the reaction Ti(HF)NF2* → TiNF2* + HF* on N/Ti-terminated TiN(100); rev-vdW-DF2 (remark: this method missed its lab check; a bond is so stretched that an adsorbate may be little more than its pieces; freeing the products takes more than this barrier; a reactant or product has no intact minimum); activation energy from the adsorbed reactant 0.18 eV
diamond cubic Si (No. 227), In–As defect pair (In_Si–As_Si), charge 0, atom: In with 3 Si at 2.51 Å and 1 As at 2.62 Å, part of the defect; PBEsol ΔSCF on r2SCAN geometries (remark: such values missed their lab check, which had only other elements; one k-point can split like atoms by about 0.3 eV); In 3d XPS chemical shift vs. In on the Si site (q = -1) 0.60 eV
4H-SiC (P63mc), H migration by the interstitial mechanism, path: the lowest for long-range travel within one plane, charge -1; r2SCAN (remark: a rival form or path lies close; not checked against measurements); activation energy for migration under hydrostatic strain, volume change -1.5% 2.523 eV; activation energy for migration under hydrostatic strain, volume change +1.5% 2.411 eV; activation energy for migration under -2% biaxial strain in the (001) plane 2.559 eV; activation energy for migration under +2% biaxial strain in the (001) plane 2.338 eV; migration energy at -1% strain under uniaxial stress along [100], most favorable orientation 2.483 eV
amorphous oxide with a metal composition of In:Ga:Zn = 4:1:1, In atom (bonded to 5 O; to 6 O without the defect; 2.19 Å from the defect) at an O vacancy (charge 0; the missing O was bonded to 4 In; nearest metals In at 1.6 Å, In at 2.0 Å, In at 2.2 Å, In at 2.6 Å and Ga at 3.7 Å); r2SCAN (remark: such values missed their lab check, which had only other elements; a learned potential made the glass; it may ionize in a larger cell); ¹¹⁵In quadrupolar coupling constant C_Q 95 MHz; η (EFG) 0.87
low-density amorphous InGaZnO4 (4.75 g/cm³), O atom (bonded to 1 In and 2 Zn at 1.92 to 2.04 Å), defect-free, quenched sample 1; LAK on r2SCAN geometries (remark: such values missed their lab check; a learned potential made the glass); NQCC C_Q for ¹⁷O -3.44 MHz
amorphous form of Ga2O3, O atom (bonded to 4 Ga; 2.89 Å from the defect) at an O vacancy holding two H (charge 0; as two H on metals; the missing O was bonded to 3 Ga; nearest metals Ga at 1.6 Å, Ga at 1.8 Å, Ga at 2.7 Å, Ga at 2.8 Å and Ga at 3.4 Å); r2SCAN (remark: such values missed their lab check; a learned potential made the glass); NQCC C_Q for ¹⁷O -1.62 MHz; η (EFG) 0.41
O vacancy near the interface between amorphous HfO2 and monolayer WS2, HfO2 on top, 1.1 Å into the amorphous HfO2 from interface 1, at a site bonded to 2 Hf; r2SCAN+rVV10 (remark: one site in one model; shallow levels aren't counted; the defect moves or rebonds away from this site; a lower structure may be missing); lowest-energy charge state throughout the monolayer WS2 gap 2 e
single Mg atom on suspended single-layer 1H-NbS2 with one V_S in the top face, where it lands from above; rev-vdW-DF2; atoms-in-molecules (AIM) charge on Mg 1.23 e; μ_Mg (Hirshfeld) 0.00 Bohr magnetons; total magnetic moment 0 Bohr magnetons; nearest-neighbour Mg–S distance 2.52 Å; nearest-neighbour Mg–Nb distance 2.94 Å
gaseous TaH2F, name: fluorodihydridotantalum; B2GP-PLYP-D3(BJ)//ωB97X-D3(BJ) (remark: not checked against measurements); vertical IP 8.14 eV; IE_ad 7.87 eV
Ru(CH2C(CH)CH2)(CO)3 adsorbed on Ru(10-15); optB88-vdW//rev-vdW-DF2 (remark: the same calculation in rev-vdW-DF2 missed its lab check; some starts fell apart, so it may be short-lived); energy of formation from Ru(s), CH4(g), H2O(g) and H2(g) 5.34 eV
CH3CC adsorbed on W(110); rev-vdW-DF2 (remark: this method missed its lab check); ΔEf [CH4(g)/H2(g) reference] 1.12 eV
rutile (TiO2), interstitial Cr atom (Cr_i); DD-RSH-CAM (remark: a lower state may be missing; less sure for a partly filled d or f shell; this method missed its lab check); ε(+4/+3) − Ev 1.06 eV; Ec − ε(+4/+3) 3.02 eV; ε(+3/0) − Ev 3.51 eV; Ec − ε(+3/0) 0.56 eV